Computed values

Hf2ZrTiSi4 in Pm, no. 6 (-4.5% uniaxial strain along [100]) was studied in revTPSS, where its calculated band-gap energy equals 0.00 eV.
BaLaMn2S5 in P4/mmm, no. 123 (-1.5% biaxial strain in the (001) plane) was studied in OFR2, where its calculated band-gap energy equals 0.00 eV.
AgH2OCl in Pmma, no. 51 was studied in MGGAC, where its calculated band-gap energy equals 2.33 eV.
Within DFT-HSE06, rock-salt VN in Fm-3m (at 16 GPa) is found to have a calculated band-gap energy of 0.00 eV. As measured, VN (NaCl type, Fm-3m) at ambient pressure has a band gap of 0 eV (a metal, no gap).
Within rev-vdW-DF2, AlAsSiS in P3m1 (+0.5% biaxial strain in the (0001) plane) is found to have a calculated band-gap energy of 1.01 eV.
NaTiSe4 in P21/c, no. 14 was studied in DFT-HSE06, where its calculated band-gap energy equals 1.70 eV.
Within DFT-HSE06, Pd8Ni3Pt in P1, no. 1 (+1.6% uniaxial strain along [100]) is found to have a calculated band-gap energy of 0.00 eV.
La3Cu2Sn4 in C2/m, no. 12 (+2% biaxial strain in the (100) plane) was studied in DFT-PBEsol, where its calculated band-gap energy equals 0.00 eV.
Within DFT-PBEsol, HgZnSSe in R3m, no. 160 is found to have a calculated band-gap energy of 0.17 eV.
Within WC, Zr3PtNiMnAl3 in P-6, no. 174 is found to have a calculated band-gap energy of 0.00 eV.
HgMnSeTe in P3m1, no. 156 (on the lattice of HgZnSeTe) was studied in DFT-PBEsol, where its calculated band-gap energy equals 0.00 eV.
Within DFT-r2SCAN, 2H-LiTaSe2 is found to have a calculated band-gap energy of 0.80 eV.